* amorphous O66.67Sn33.33, point defect Mg_i, mean over sites: r2SCAN (remark: the same calculation in HSE06 failed its lab check; a learned potential made the glass; only 3 of 6 sites gave a value) transition level above valence band (+2/0) 1.70 eV
* amorphous Ge7Sb23Te24Se46 (at.%): r2SCAN+rVV10 (remark: a learned potential made the glass; its conductivities tend to be high) Cahill-Pohl minimum thermal conductivity at 300 K 0.25 W/(m K), Cahill-Pohl minimum thermal conductivity at high temperature 0.26 W/(m K), longitudinal speed of sound 2.22 km/s, transverse speed of sound 1.19 km/s